Computed values

When Cu₂HgS₃SeSn (No. 8) is calculated with SOGGA, the volume is 21.4 Å³ per atom.
When Cl₆HgMnRb₂ (No. 148) is calculated with PBEsol (remark: not the ground state), the volume is 26.4 Å³ per atom.